With PBE, we obtain for a CoNiAl$_2$(110) slab (P4/mmm) (10.2 Å film) an E$_{surf}$ of 1.77 J m⁻². With HSE06@PBE, we obtain for a 2D slab of ordered GeS$_{0.5}$Se$_{0.25}$Te$_{0.25}$ (Pm) (2 layers) (remark: doubtful) an ionization potential (IP) of 4.62 eV. Calculations on C54 titanium digermanide with WC yield a density of electronic states g(E) within roughly 0.2 eV on either side of the Fermi level of 0.373 states/eV per atom. With PBEsol, we obtain for Ag substituting for Li (13-fold site) in Li2Si (R-3m) (25% Ag) a density of electronic states g(E) within roughly 0.4 eV on either side of the Fermi level of 0.199 states/eV per atom. Calculations on CdAg (P$\bar{6}$m2) with MACE-MPA-0 (machine-learned potential) yield a formation enthalpy of -0.05 eV/atom. Measurements on CdAg (Pm-3m) find a formation enthalpy of -10.9 kJ/mol, or -0.0565 eV/atom (298 K). With rev-vdW-DF2, we obtain for a sheet of SnPtSe4 (P21/m) (1 layer) an ionization potential (IP) of 5.76 eV. Calculations on an ordered Zr$_{0.5}$Ti$_{0.5}$N(10$\bar{1}$0) slab (R$\bar{3}$m) (5.3 Å film) with PET-OMat-S (machine-learned potential) yield an E$_{surf}$ of 2.43 J m⁻². With r2SCAN, we obtain for Mg$_{Si}$ (site 1 of 8) in Ge$_2$Si$_4$C (Cm) (1 in 16) (remark: doubtful) a substitution energy E$_{sub}$ of 1.74 eV. With PBEsol+D3(BJ), we obtain for a 2D slab of MgGeBr$_6$ (R3) (2 layers) (remark: doubtful) a hole conductivity effective mass (directional harmonic mean) of 0.979 mₑ. With PBEsol, we obtain for the (001) surface of orthorhombic CuS (Cmcm) (21.9 Å film) a density of electronic states g(E) within roughly 0.2 eV on either side of the Fermi level of 0.250 states/eV per atom. With PBE, we obtain for a neutral N interstitial in Hf7ZrC8 (P4/mmm) (32-atom cell, from the pure elements) (remark: doubtful) an E$_{form}$ of 2.99 eV. Calculations on the (010) surface of Hf2Nb3 (Fmmm) (9.8 Å film) with PBEsol yield a workfunction of 3.86 eV. Calculations on the (11-20) surface of Al2B3As5 (R3m) (3.6 Å film) with PET-OMAD-S (machine-learned potential) yield an E$_{surf}$ of 0.62 J m⁻². With EAM (force field), we obtain for a gold(001) slab (I4/mmm) (7.2 Å film) an E$_{surf}$ of 1.60 J m⁻². When Au (fcc, Fm-3m) is measured, the mean surface energy is 1.4 J/m². With SCAN, we obtain for B$_2$AlN$_3$ (I$\bar{4}$m2) (remark: doubtful: it includes the strain energy of another functional's geometry) a formation enthalpy of -1.20 eV/atom. Calculations on Ta$_2$WNb$_2$MoC$_3$N$_3$ (Cm) with WC (remark: doubtful: it includes the strain energy of another functional's geometry) yield a formation enthalpy of -0.75 eV/atom. With PBE, we obtain for W$_3$CrMo$_2$N$_6$ (R3) a density of electronic states g(E) within roughly 0.4 eV on either side of the Fermi level of 0.536 states/eV per atom. Calculations on a neutral C vacancy (site 1 of 2) in TaC (P63mc) (32-atom cell, C-rich) with PET-MAD-S 1.6 (machine-learned potential) yield an E$_{form}$ of 1.95 eV. With rSCAN, we obtain for a sheet of 1T-TiSe2 (P-3m1) (2 layers) a density of electronic states g(E) within roughly 0.2 eV on either side of the Fermi level of 0.242 states/eV per atom. With PBE, we obtain for a rutile iridium oxide(001) slab (4.7 Å film) (remark: doubtful: it includes the strain energy of another functional's geometry) an E$_{surf}$ of 2.60 J m⁻². Calculations on P$_{C}$ (next to 4 Ta) in TaSiC$_2$ (P6$_3$mc) (1 in 24) with PBEsol yield a density of electronic states g(E) within roughly 0.4 eV on either side of the Fermi level of 0.291 states/eV per atom. Calculations on Sn$_3$MgO$_4$ (P$\bar{1}$) with r2SCAN yield a CBM effective mass of 0.53 mₑ. Calculations on ordered Al$_{0.5}$Ga$_{0.5}$N (Pca2$_1$) with PET-OMAD-S (machine-learned potential) yield a V/N of 10.9 Å³ per atom. With PBEsol, we obtain for Ge3Sn2SiN8 (Pm) (remark: doubtful) a hole conductivity effective mass (directional harmonic mean) of 4.469 mₑ.